[r2SCAN+rVV10 shifted to the HSE06 gap] Bi4HoPaSr2 (space group P2/m): long-wavelength refractive index = 4.15, electronic dielectric constant = 17.2, 589 nm refractive index = 3.52, birefringence Δn at long wavelengths = 0.474, birefringence Δn at 589 nm = 0.654, direct optical absorption onset E_onset at 1 μm⁻¹ = 0.52 eV
[r2SCAN+rVV10 shifted to the HSE06 gap] ClH8N4P (space group Pbcn): long-wavelength refractive index = 1.61, electronic dielectric constant = 2.59, 589 nm refractive index = 1.62, birefringence Δn at long wavelengths = 0.076, birefringence Δn at 589 nm = 0.078, Abbe number = 58
[r2SCAN shifted to the HSE06 gap] NaSSeTb (space group R3m): long-wavelength refractive index = 2.29, electronic dielectric constant = 5.24, 589 nm refractive index = 2.42, birefringence Δn at long wavelengths = 0.127, birefringence Δn at 589 nm = 0.167, Abbe number = 13
[r2SCAN shifted to the HSE06 gap] Mo4O15Sm2 (space group P-1): long-wavelength refractive index = 2.03, electronic dielectric constant = 4.14, 589 nm refractive index = 2.09, birefringence Δn at long wavelengths = 0.056, birefringence Δn at 589 nm = 0.063, Abbe number = 24
[r2SCAN+rVV10 shifted to the HSE06 gap] PtS2 (space group R-3m): long-wavelength refractive index = 3.53, electronic dielectric constant = 12.5, 589 nm refractive index = 4.75, birefringence Δn at long wavelengths = 0.585, birefringence Δn at 589 nm = 0.974, direct optical absorption onset E_onset at 1 μm⁻¹ = 1.82 eV
[r2SCAN shifted to the HSE06 gap] BaNb2O7Rb2 (space group C2/m): long-wavelength refractive index = 2.04, electronic dielectric constant = 4.17, 589 nm refractive index = 2.10, birefringence Δn at long wavelengths = 0.073, birefringence Δn at 589 nm = 0.076, Abbe number = 24
[r2SCAN+rVV10 shifted to the HSE06 gap] As4Ba5 (space group Cmce): long-wavelength refractive index = 2.95, electronic dielectric constant = 8.68, 589 nm refractive index = 3.63, birefringence Δn at long wavelengths = 0.023, birefringence Δn at 589 nm = 0.238, direct optical absorption onset E_onset at 1 μm⁻¹ = 1.56 eV
[r2SCAN+rVV10 shifted to the HSE06 gap] CaINSr (space group R3m): long-wavelength refractive index = 2.23, electronic dielectric constant = 4.96, 589 nm refractive index = 2.35, birefringence Δn at long wavelengths = 0.055, birefringence Δn at 589 nm = 0.066, Abbe number = 13
[r2SCAN+rVV10 shifted to the HSE06 gap] C4H8AgBF4S2 (space group P-1): long-wavelength refractive index = 1.72, electronic dielectric constant = 2.94, 589 nm refractive index = 1.75, birefringence Δn at long wavelengths = 0.061, birefringence Δn at 589 nm = 0.075, Abbe number = 32
[r2SCAN+rVV10 shifted to the HSE06 gap] C6H18Cl4N2Pd (space group P-1): long-wavelength refractive index = 1.83, electronic dielectric constant = 3.34, 589 nm refractive index = 1.96, birefringence Δn at long wavelengths = 0.134, birefringence Δn at 589 nm = 0.296, Abbe number = 4.6
[r2SCAN shifted to the HSE06 gap] YAlTiO5 (space group Pbam): long-wavelength refractive index = 1.99, electronic dielectric constant = 3.95, 589 nm refractive index = 2.03, birefringence Δn at long wavelengths = 0.050, birefringence Δn at 589 nm = 0.057, Abbe number = 38
[r2SCAN+U shifted to the HSE06 gap] Al2MoF9 (space group P-3m1): long-wavelength refractive index = 1.44, electronic dielectric constant = 2.07, 589 nm refractive index = 1.45, birefringence Δn at long wavelengths = 0.008, birefringence Δn at 589 nm = 0.009, Abbe number = 74
[r2SCAN shifted to the HSE06 gap] Al2O3 (space group R3m): long-wavelength refractive index = 1.71, electronic dielectric constant = 2.92, 589 nm refractive index = 1.72, birefringence Δn at long wavelengths = 0.046, birefringence Δn at 589 nm = 0.046, Abbe number = 77 [lab value: Al2O3 (R-3c): electronic permittivity = 3.1 (single crystal, 300 K); Al2O3 (corundum, R-3c): size of the birefringence = 0.008 (single crystal, visible); Al2O3 (phase not stated): refractive index = 1.76 (mean index)]
[r2SCAN+rVV10 shifted to the HSE06 gap] FrNa2S4Sb (space group I-42m): long-wavelength refractive index = 1.99, electronic dielectric constant = 3.97, 589 nm refractive index = 2.07, birefringence Δn at long wavelengths = 0.021, birefringence Δn at 589 nm = 0.023, Abbe number = 16
[r2SCAN+U shifted to the HSE06 gap] F3O2Ti2 (space group Cc): long-wavelength refractive index = 2.06, electronic dielectric constant = 4.26, 589 nm refractive index = 2.39, birefringence Δn at long wavelengths = 0.251, birefringence Δn at 589 nm = 0.871, direct optical absorption onset E_onset at 1 μm⁻¹ = 1.76 eV
[r2SCAN shifted to the HSE06 gap] Ag8As3S16Sb5 (space group P1): long-wavelength refractive index = 3.07, electronic dielectric constant = 9.43, 589 nm refractive index = 3.62, birefringence Δn at long wavelengths = 0.255, birefringence Δn at 589 nm = 0.371, direct optical absorption onset E_onset at 1 μm⁻¹ = 1.92 eV
[r2SCAN+rVV10 shifted to the HSE06 gap] PbGa2I6 (space group R3): long-wavelength refractive index = 2.29, electronic dielectric constant = 5.26, 589 nm refractive index = 2.46, birefringence Δn at long wavelengths = 0.018, birefringence Δn at 589 nm = 0.023, Abbe number = 9.4
[r2SCAN+U shifted to the HSE06 gap] Ca2CrO4 (space group Pna21): long-wavelength refractive index = 1.95, electronic dielectric constant = 3.80, 589 nm refractive index = 2.00, birefringence Δn at long wavelengths = 0.015, birefringence Δn at 589 nm = 0.017, Abbe number = 28
[r2SCAN shifted to the HSE06 gap] Na2LiAgCl4 (space group Imma): long-wavelength refractive index = 1.71, electronic dielectric constant = 2.92, 589 nm refractive index = 1.73, birefringence Δn at long wavelengths = 0.002, birefringence Δn at 589 nm = 0.003, Abbe number = 44
[r2SCAN+U+rVV10 shifted to the HSE06 gap] Cl6CoK2Pb (space group P-1): long-wavelength refractive index = 1.83, electronic dielectric constant = 3.34, 589 nm refractive index = 1.87, birefringence Δn at long wavelengths = 0.026, birefringence Δn at 589 nm = 0.029, Abbe number = 25
[r2SCAN shifted to the HSE06 gap] HgNaO4P (space group Cmcm): long-wavelength refractive index = 1.80, electronic dielectric constant = 3.22, 589 nm refractive index = 1.83, birefringence Δn at long wavelengths = 0.180, birefringence Δn at 589 nm = 0.202, Abbe number = 35
[r2SCAN+rVV10 shifted to the HSE06 gap] AuCsS3Si (space group C2/m): long-wavelength refractive index = 2.13, electronic dielectric constant = 4.53, 589 nm refractive index = 2.21, birefringence Δn at long wavelengths = 0.239, birefringence Δn at 589 nm = 0.276, Abbe number = 18
[r2SCAN+rVV10 shifted to the HSE06 gap] C12H18N8O6 (space group P-1): long-wavelength refractive index = 1.74, electronic dielectric constant = 3.02, 589 nm refractive index = 1.78, birefringence Δn at long wavelengths = 0.406, birefringence Δn at 589 nm = 0.449, Abbe number = 24
[r2SCAN shifted to the HSE06 gap] CrInNa2S4 (space group P2/m): long-wavelength refractive index = 2.43, electronic dielectric constant = 5.90, 589 nm refractive index = 2.61, birefringence Δn at long wavelengths = 0.191, birefringence Δn at 589 nm = 0.265, direct optical absorption onset E_onset at 1 μm⁻¹ = 2.88 eV